## Hf2ZrTi3N6 (C2/m), at p = 12 GPa
PET-OMat-S (machine-learned potential) results
volume: 10.3 Å³ per atom